According to one-shot HSE06 on r²SCAN+rVV10 orbitals and geometries, a freestanding (111)-oriented Hf0.5Zr0.5O2 thin film 5 cation layers thick, cut from the ferroelectric orthorhombic Pca2_1 phase (c as the polar axis, Hf layers alternating with Zr layers, each surface carrying 6 adsorbed H2O per 45 Å²) (remark: not checked against measurements) has an E_rel of the parent crystal (reference: bulk monoclinic P21/c) of 66.1 meV per cation.

According to r²SCAN on r²SCAN+rVV10 geometries, a free-standing (101) film of 8 cation layers cut from polar orthorhombic (Pca21) HfO2 (polar axis c, with 2 × (O replaced by 2 F) on each face per 36 Å² cell) (remark: not checked against measurements) has an E_rel of the parent crystal (reference: bulk monoclinic P21/c) of 61.7 meV per cation.

According to r²SCAN+rVV10, a freestanding (011)-oriented ZrO2 thin film 8 cation layers thick, cut from the ferroelectric orthorhombic Pca2_1 phase (polar axis: c, substitution: 3 O → 2 N, substitutions per face per cell: 1, cell area: 38 Å²) (remark: not checked against measurements) has an E_rel of the parent crystal (reference: bulk monoclinic P21/c) of 34.8 meV per cation.